r2SCAN+rVV10 predicts that octylphosphonic acid adsorbed on amorphous Al2O3 with 7.2 OH/nm² (2.22 nm² cell) (remark: includes a surface proton's move; one patch of a glass that a learned potential made; the slab has a lower form) has a d(O_ads–Al_surf), shortest of 1.85 angstrom, a d(H_ads–O_surf), shortest of 1.37 angstrom, a maximum fractional increase in the molecule's O-H bond length upon adsorption of 13 % and a total Bader charge of the adsorbed molecule of -0.12 e.